Simulation summary

HSE run on tetragonal Tl2ZnPdF6 (space group P4/mmm, no. 123) finished: calculated minimum direct energy gap = 3.66 eV
GW (G0W0 from r2SCAN) run on FeInGaF6 (space group C2) finished: calculated minimum direct energy gap = 4.74 eV, calculated band gap in the presence of spin-orbit coupling = 4.36 eV, separation of the spin-resolved valence band edges E_v↑ and E_v↓ = 1.87 eV, abs(E_CBM↑ − E_CBM↓) = 0.31 eV, Z factor at the valence band edge = 0.72, renormalisation factor Z at the conduction-band minimum = 0.84
HSE run on trigonal AlUTiO6 (space group P-31c, no. 163) finished: calculated minimum direct energy gap = 3.65 eV
HSE run on monoclinic Ba2GdUO6 (space group C2/m, no. 12) finished: calculated minimum direct energy gap = 3.86 eV
HSE run on trigonal Na3BrCl2 (space group P-3m1, no. 164) finished: calculated minimum direct energy gap = 5.53 eV, calculated band gap in the presence of spin-orbit coupling = 5.35 eV, calculated minimum vertical band gap in the presence of SOC = 5.35 eV
HSE run on triclinic C13H20O6S (space group P-1, no. 2) finished: calculated minimum direct energy gap = 6.54 eV, calculated band gap in the presence of spin-orbit coupling = 6.53 eV
HSE run on C14H10Li2O6 (space group P21/c) finished: calculated minimum direct energy gap = 1.90 eV, calculated band gap in the presence of spin-orbit coupling = 1.79 eV
HSE run on triclinic C10H10FeN4O10 (space group P-1, no. 2) finished: calculated minimum direct energy gap = 2.47 eV
HSE run on monoclinic CaThBr6 (space group C2/m, no. 12) finished: calculated minimum direct energy gap = 4.94 eV, calculated band gap in the presence of spin-orbit coupling = 4.78 eV, calculated minimum vertical band gap in the presence of SOC = 4.90 eV
HSE run on Rb(O2)4F6 (space group P-1) finished: calculated minimum direct energy gap = 3.60 eV
r2SCAN+U run on monoclinic Nb2MoO6 (space group C2/m, no. 12) finished: calculated minimum direct energy gap = 0.22 eV
r²SCAN run on orthorhombic CuSeO3 (space group Pbca, no. 61) finished: calculated minimum direct energy gap = 1.26 eV
GW (G0W0 from r2SCAN) run on TiSnO4 (space group I41md) finished: calculated minimum direct energy gap = 3.66 eV, Z factor at the valence band edge = 0.74, renormalisation factor Z at the conduction-band minimum = 0.75, calculated band gap in the presence of spin-orbit coupling = 3.66 eV, calculated minimum vertical band gap in the presence of SOC = 3.66 eV
HSE run on monoclinic Na2LiBO3 (space group C2, no. 5) finished: calculated minimum direct energy gap = 5.53 eV, calculated band gap in the presence of spin-orbit coupling = 5.44 eV
HSE run on Rb2TaSCl5 (space group I4mm) finished: calculated minimum direct energy gap = 3.29 eV, calculated band gap in the presence of spin-orbit coupling = 3.25 eV, calculated minimum vertical band gap in the presence of SOC = 3.25 eV
HSE run on orthorhombic CoGa2IO8 (space group Cmmm, no. 65) finished: calculated minimum direct energy gap = 2.50 eV, calculated band gap in the presence of spin-orbit coupling = 2.24 eV, calculated minimum vertical band gap in the presence of SOC = 2.50 eV
HSE run on monoclinic Tl2Ag2MnO6 (space group C2/m, no. 12) finished: calculated minimum direct energy gap = 1.31 eV, calculated band gap in the presence of spin-orbit coupling = 1.21 eV
HSE run on monoclinic BaLa3Mn4O10 (space group Cc, no. 9) finished: calculated minimum direct energy gap = 1.72 eV
HSE run on triclinic C14H20N2O10 (space group P-1, no. 2) finished: calculated minimum direct energy gap = 3.75 eV, calculated band gap in the presence of spin-orbit coupling = 3.73 eV
HSE run on monoclinic Ag2PtCl2F4 (space group C2/m, no. 12) finished: calculated minimum direct energy gap = 2.89 eV, calculated band gap in the presence of spin-orbit coupling = 2.56 eV, calculated minimum vertical band gap in the presence of SOC = 2.92 eV
r2SCAN+rVV10 run on rhombohedral Na4RaSb2 (space group R-3m, no. 166) finished: calculated minimum direct energy gap = 1.22 eV, calculated band gap in the presence of spin-orbit coupling = 1.03 eV
r²SCAN run on monoclinic AgTh2(PO4)3 (space group Cc, no. 9) finished: calculated minimum direct energy gap = 4.25 eV, calculated band gap in the presence of spin-orbit coupling = 4.14 eV
HSE run on cubic Be4B6O12Se (space group I-43m, no. 217) finished: calculated minimum direct energy gap = 8.50 eV, calculated band gap in the presence of spin-orbit coupling = 8.42 eV
HSE run on orthorhombic ZnScRhO4 (space group Imma, no. 74) finished: calculated minimum direct energy gap = 2.64 eV, calculated band gap in the presence of spin-orbit coupling = 2.65 eV
HSE run on triclinic TiV(PO4)2 (space group P1, no. 1) finished: calculated minimum direct energy gap = 1.67 eV
HSE run on orthorhombic Rb2Fe2O(AsO4)2 (space group Pnma, no. 62) finished: calculated minimum direct energy gap = 2.97 eV
HSE run on rhombohedral CaSb2Te4 (space group R-3m, no. 166) finished: calculated minimum direct energy gap = 0.87 eV, calculated band gap in the presence of spin-orbit coupling = 0.51 eV, calculated minimum vertical band gap in the presence of SOC = 0.51 eV
HSE run on tetragonal NiPdS2 (space group P-4m2, no. 115) finished: calculated minimum direct energy gap = 1.44 eV, calculated band gap in the presence of spin-orbit coupling = 1.33 eV, calculated minimum vertical band gap in the presence of SOC = 1.40 eV
HSE run on triclinic C16H15Br3S2 (space group P-1, no. 2) finished: calculated minimum direct energy gap = 3.41 eV, calculated band gap in the presence of spin-orbit coupling = 3.41 eV
HSE run on RbAuH4 (space group C2/c) finished: calculated minimum direct energy gap = 4.97 eV, calculated band gap in the presence of spin-orbit coupling = 4.52 eV, calculated minimum vertical band gap in the presence of SOC = 4.87 eV
HSE run on GdCrF6 (space group R-3) finished: calculated minimum direct energy gap = 5.86 eV
HSE run on Ca2HgUS6 (space group R3) finished: calculated minimum direct energy gap = 2.44 eV, calculated band gap in the presence of spin-orbit coupling = 2.14 eV, calculated minimum vertical band gap in the presence of SOC = 2.17 eV